## o-hafnium(IV) oxide in Pca2<sub>1</sub>, #29, Zr<sub>Hf</sub>-Ti<sub>Hf</sub> complex, charge -2, spin 1, about C1 symmetry, nucleus: Ti with 7 O at 2.15 to 2.40 Å, part of the defect and with the most spin
PBEsol on HSE06 geometries results
remark: transition-metal guests' couplings missed their lab check; the electron may be partly the host's own; the orbital term is left out, and may be large
dipolar hyperfine constant T for ⁴⁷Ti (A∥ = a<sub>iso</sub> + 2T): -1.85 MHz

## a-Ga-Zn-O (cation ratio Ga:Zn = 5:1), Ga atom (neighbours O at 1.94, 1.95, 2.06 and 2.12 Å; H at 1.53 Å; nearest metal Ga at 3.06 Å; 1.53 Å from the defect) at an O vacancy holding two H (charge 0; as two H on metals; the missing O was bonded to 3 Ga; nearest metals Ga at 1.9 Å, Ga at 2.1 Å, Ga at 2.6 Å, Ga at 3.0 Å and Ga at 3.4 Å)
r²SCAN results
remark: such values missed their lab check; a learned potential made the glass
quadrupole interaction constant C_Q of the ⁷¹Ga nucleus: -26.5 MHz
η<sub>Q</sub>: 0.80

## the reaction H2* → 2 H* on Ru/Si-terminated CsCl-type RuSi(110) precovered with 8.2 Cl per nm², 0.97 nm² cell
optB88-vdW//rev-vdW-DF2 results
remark: the same calculation in rev-vdW-DF2 missed its lab check on clean surfaces' barriers; the layer has a lower arrangement that the search missed; the surface itself rearranges; the search may have missed a lower arrangement of the layer
transition-state level on the energy profile, with the gas-phase reactant as zero: 0.64 eV
change in transition-state energy from the clean surface, with both energies relative to the gas: 0.78 eV

## InGaZnO4 in P2/m, Li on Zn's site next to Si on Ga's site, with its cations ordered, net spin 1 μB at charge +1 and 0 μB at charge 0
DD-r2SCAN results
remark: from an extrapolated curve; such barriers missed their lab check, and real ones can be far lower
Marcus barrier for electron capture in charge state +1: 0.38 eV
E<sub>b</sub>,p (classical, CC diagram, q = 0 before capture): 0.03 eV
Marcus barrier for valence-band hole capture by the 0 charge state: 0.03 eV

## α-quartz silicon(IV) oxide in P3<sub>2</sub>21, #154, Ge<sub>Si</sub>-B<sub>Si</sub> complex, spin magnetic moments of 1 and 0 μB in charge states -2 and -3, respectively, metastable in charge state -3
DD-r2SCAN results
remark: one charge is never the lowest (negative U); the pair isn't bound at some charges; an unsure charge correction
mass-weighted displacement ΔQ between charge states -2 and -3: 4.80 amu^½ Å
max. atomic displacement, -2/-3: 0.75 Å

## the reaction SiCl3N(C(CH3)(NCH3))(CH3)* → Me-amd* + SiCl3* on Ni/Si-terminated NiSi(010) (axes b < a < c), Me-amd: N,N'-dimethylacetamidinate
RPBE//rev-vdW-DF2 results
remark: may include a sideways shift of the top layer, which this method favours; the saddle is mainly another motion than the bond's breaking
transition-state level on the energy profile, with the gas-phase reactant as zero: 1.44 eV

## Y/Cl co-doped o-ZrO<sub>2</sub> (nonpolar Pbcn, Y on 6.25% of cation sites, Cl on 3.12% of anion sites), zero stress, one Zr<sub>30</sub>Y<sub>2</sub>O<sub>62</sub>Cl<sub>2</sub> special quasirandom structure (SQS)
GGA-PBEsol results
remark: not checked against measurements
relative energy (polar Pca2_1 phase = 0): 79.3 meV per formula unit

## the gas-phase ion-pair formation e⁻ + MnI(CO)3 → MnI(CO)2⁻ + CO⁺ + e⁻
CCSD(T)//ωB97X-D3(BJ) results
remark: not checked against measurements; some of this molecule's thresholds have a large triples correction; a ground state's spin is unsure
thermochemical threshold at 0 K: 13.36 eV

## wurtzite gallium mononitride, Ca<sub>Ga</sub>-Be<sub>Ga</sub> complex, net magnetization 1 μB (q = -1), 0 μB (q = -2)
r²SCAN results
remark: the pair isn't bound at some charges; such barriers missed their lab check, and real ones can be far lower
classical electron-capture energy barrier from the crossing of the configuration-coordinate curves, initial charge -1: 0.27 eV
Marcus barrier for electron capture in charge state -1: 0.39 eV
Marcus barrier for valence-band hole capture by the -2 charge state: 0.09 eV

## amorphous In-Ga-Zn-O (In:Ga:Zn = 3:1:2), Ga atom (bonded to 4 O; 2.84 Å from the defect) at interstitial H (charge -1; as a hydroxyl; nearest metals Ga at 2.3 Å, Zn at 2.6 Å, In at 2.7 Å, Ga at 2.8 Å and In at 2.8 Å)
LAK on r2SCAN geometries results
remark: such values missed their lab check; a learned potential made the glass; it may ionize in a larger cell; metals trap two of the electrons, and in HSE06 such forms are almost never as stable as charge +1
quadrupole interaction constant C_Q of the ⁷¹Ga nucleus: 17.8 MHz

## interstitial O near the interface of monoclinic HfO2(001) on amorphous SiO2, 5.5 Å into the amorphous SiO2 from interface 1, bonded to 1 O at charge +2, bonded to 2 Si at charge -2
HISS results
remark: one site in one model; includes a wider rearrangement of the stack; the defect moves or rebonds away from this site; not converged with the cell's size; its depth differs with its charge; the same calculation in HSE06 missed its lab check
disproportionation energy U_eff for 2 D^q → D^(q+1) + D^(q−1), q = -1: -2.82 eV

## 4H-carborundum, Ta<sub>i</sub>, 4H polytype, charge +2, spin 1/2, about Cs symmetry, nucleus: Ta with 6 C at 2.03 to 2.50 Å and 5 Si at 2.26 to 2.51 Å, part of the defect and with the most spin
r2SCAN on HSE06 geometries results
remark: transition-metal guests' couplings missed their lab check; the orbital term is left out, and may be large; the isotropic part lacks core polarization; in a test radical the isotropic part was over 25% off the all-electron value
axial component b of the ¹⁸¹Ta hyperfine tensor (A∥ = A<sub>iso</sub> + 2b): -28.8 MHz

## amorphous In-Ga-Zn-O (In:Ga:Zn = 1:4:1), Zn atom (neighbours O at 1.92, 1.98 and 2.03 Å; nearest metal Ga at 2.62 Å; 2.28 Å from the defect) at an O vacancy holding one H (charge 0; as H on metal; the missing O was bonded to 1 In, 1 Ga and 1 Zn; nearest metals Zn at 2.3 Å, Ga at 2.4 Å, In at 2.6 Å, Ga at 2.9 Å and Zn at 3.1 Å)
LAK on r2SCAN geometries results
remark: a learned potential made the glass; this form is never the stable one in HSE06
local s spin magnetization inside the PAW sphere: 0.046 electrons
n<sub>p</sub>↑ − n<sub>p</sub>↓ within the atomic PAW sphere: 0.049 electrons
net spin of d character in the atom's projector augmented-wave sphere: 0.010 electrons

## V_As defect in the interface region of Al<sub>2</sub>O<sub>3</sub> on In<sub>0.5</sub>Ga<sub>0.5</sub>As(110), at 3.1 Å into In<sub>0.5</sub>Ga<sub>0.5</sub>As off interface 1, the In<sub>0.5</sub>Ga<sub>0.5</sub>As (110) upper face bordering Al<sub>2</sub>O<sub>3</sub>, with bonds to 2 Ga and 2 In
HSE results
remark: one site in one model
total spin moment in charge state -3: 0.00 μ_B
shortest distance between neighbouring atoms across the vacancy, Ga-In, charge state -3: 2.66 Å

## inward diffusion of O at the Si-terminated TaSi2(10-12) surface, the most weakly bound atom of an adsorbed layer of 9.8 O atoms/nm² (10 per cell), with the others left on the surface, from its most stable site on the surface to that up to 2.15 Å deep
BEEF-vdW + harmonic transition-state theory on rescaled rev-vdW-DF2 geometries and vibrations results
remark: not checked against measurements; metastable, as a structure with one of the layer's atoms under the surface lies lower; a whole plane shifted sideways, so it may depend on the slab's size
log10 k (k in s⁻¹) at 200 °C: -10.3
log10 k (k in s⁻¹) at 300 °C: -6.2
log10 k (k in s⁻¹) at 400 °C: -3.3

## crystalline InGaZnO<sub>4</sub> (R3m) containing 7.7×10²⁰ cm⁻³ of substitutional B on 6.25% of the Zn positions, layered Ga/Zn ordering, periodically repeated neutral impurities of C<sub>s</sub> symmetry, r2SCAN lattice of the pure host crystal, spin-orbit coupling not included
TASK on r2SCAN geometries results
remark: not checked against measurements; another form is close in energy, and other methods may prefer it
Fermi level relative to the conduction band minimum: 0.913 eV

## bare TiN(100), ordered monolayer of the thiol C12H23F3S (R-SH → RS* + ½ H2, R = 12,12,12-trifluorododecyl), 3.74 molecules per nm², 1 per cell
BEEF-vdW on rev-vdW-DF2 geometries results
remark: this kind of calculation missed its lab check; such changes were mostly too negative
Φ<sub>coated</sub> − Φ<sub>uncoated</sub>: 2.36 eV

## single Rh interstitial in amorphous SiOₓ, x = 1.5, q = +1 e, Fermi level in mid-gap, arithmetic mean over the global-minimum sites of the cells
PBEsol on r2SCAN geometries results
remark: not checked against measurements; the glass is a bond-switching model; the glass settled further in some cells
heat of solution relative to bulk Rh: 1.69 eV
insertion energy relative to an isolated Rh atom: -4.98 eV

## nitrided SiO<sub>2</sub>/4H-SiC(11-20), N atom (bonded to 3 Si at 1.75 to 1.77 Å; 3.6 Å from the defect's centre; 0.9 Å into the 4H-SiC from the interface) at interstitial H (charge -1; 3.8 Å into the 4H-SiC from the interface) in a stack
PBEsol ΔSCF on HSE06 geometries results
remark: atoms' shifts narrowly missed their lab check; one small model of the interface
N 1s BE shift vs. the same atom without the defect: -0.45 eV
N 1s binding-energy shift excluding final-state screening, vs. the same atom with no defect: -0.44 eV
final-state relaxation contribution to the N 1s BE shift vs. the same atom with no defect: -0.01 eV

## elementary step Ir(acac)(CO)<sub>2</sub>* → Ir(acac)(CO)* + CO* on an Ir(100) slab, acac: acetylacetonate
optB88-vdW//rev-vdW-DF2 results
remark: this method puts whole depositions too far uphill
ΔE<sub>r</sub> (each adsorbed species calculated separately): -0.69 eV

## diamond cubic elemental silicon in Fd-3m, #227, Te<sub>Si</sub>-S<sub>Si</sub> complex, net magnetization 1 μB (q = +1), 0 μB (q = 0)
DD-r2SCAN results
remark: depends on the cell's size; such values missed their lab check
reorganization energy in charge state +1, from the optimized geometry of charge state 0: 0.01 eV
Huang–Rhys factor S for relaxation in charge state +1 from the geometry of charge state 0: 0.60
energy of the effective phonon mode at charge +1, 1D configuration coordinate for the +1/0 transition: 20 meV
reorganization energy in charge state 0, from the optimized geometry of charge state +1: 0.01 eV
Huang–Rhys factor S for relaxation in charge state 0 from the geometry of charge state +1: 0.57
energy of the effective phonon mode at charge 0, 1D configuration coordinate for the +1/0 transition: 19 meV

## gaseous Sn(NH2)3, name: triamidotin
binary-encounter-Bethe (BEB) theory on G0W0 levels//ωB97X-D3(BJ) results
remark: not checked against measurements
electron-impact ionisation rate coefficient for Maxwellian electrons at kT = 2 eV: 6.7e-16 m³/s
electron-impact ionisation rate coefficient for Maxwellian electrons at kT = 3 eV: 4.2e-15 m³/s
electron-impact ionisation rate coefficient for Maxwellian electrons at kT = 5 eV: 2.3e-14 m³/s
electron-impact ionisation rate coefficient for Maxwellian electrons at kT = 10 eV: 1e-13 m³/s

## a Si vacancy near the interface of Si2N2O on Si(001), 2.1 Å into the Si from interface 2, at a site bonded to 4 Si
HSE results
remark: one site in one model
total spin moment in charge state +2: 0.00 μ_B
d<sub>min</sub>(Si–Si) across the vacancy, q = +2: 2.57 Å

## CH<sub>3</sub>CH<sub>2</sub>CH<sub>2</sub>CH<sub>2</sub>* → CH<sub>3</sub>CH<sub>2</sub>CH<sub>2</sub>CH* + H* on the Al-terminated Ni<sub>2</sub>Al<sub>3</sub>(10-11) surface
r2SCAN+rVV10//rev-vdW-DF2 results
remark: not checked against measurements
ΔE<sub>r</sub> (each adsorbed species calculated separately): 0.02 eV